Rb4Au4SeS3 (Imm2)
functional: PBEsol
longitudinal speed of sound in a polycrystal: 1.995 km/s
transverse speed of sound in a polycrystal: 1.072 km/s
elastic Debye temperature: 114.7 K

orthorhombic MnZn5 (Cmmm)
functional: PBEsol
longitudinal speed of sound in a polycrystal: 4.716 km/s
transverse speed of sound in a polycrystal: 2.558 km/s
elastic Debye temperature: 358.5 K

cubic AgLaYAl (F-43m)
functional: MACE-MPA-0 (machine-learned potential)
longitudinal speed of sound in a polycrystal: 3.901 km/s
transverse speed of sound in a polycrystal: 2.093 km/s
elastic Debye temperature: 234.5 K

tetragonal Pt2CoAl (P4/mmm)
functional: PBEsol
longitudinal speed of sound in a polycrystal: 4.945 km/s
transverse speed of sound in a polycrystal: 2.618 km/s
elastic Debye temperature: 366.1 K

cubic Sc2IrCu (Fm-3m)
functional: PET-OMAD-S (machine-learned potential)
longitudinal speed of sound in a polycrystal: 4.689 km/s
transverse speed of sound in a polycrystal: 2.340 km/s
elastic Debye temperature: 308.2 K

Sr5TeS3Se (Cm)
functional: PBEsol
longitudinal speed of sound in a polycrystal: 4.509 km/s
transverse speed of sound in a polycrystal: 2.653 km/s
elastic Debye temperature: 284.9 K

monoclinic Ca3AlGaAs4 (C2)
functional: PBEsol
longitudinal speed of sound in a polycrystal: 4.809 km/s
transverse speed of sound in a polycrystal: 2.761 km/s
elastic Debye temperature: 318.2 K

cubic VCr3 (Fm-3m)
functional: PBEsol
longitudinal speed of sound in a polycrystal: 7.401 km/s
transverse speed of sound in a polycrystal: 3.835 km/s
elastic Debye temperature: 566.3 K